DFT results

CCaN<sub>2</sub> [R-3m, rhombohedral] by r2SCAN+rVV10 → total magnetic moment per atom 0.00 Bohr magnetons per atom
monazite LaO<sub>4</sub>P by HSE06, on the structure from r2SCAN, of the electrons alone, at long wavelengths → refractive index from the HSE06 hybrid functional 1.783, optical birefringence from the HSE06 hybrid functional 0.057 [experimental value: refractive index = 1.785 (monazite, at 589 nm, least principal value)]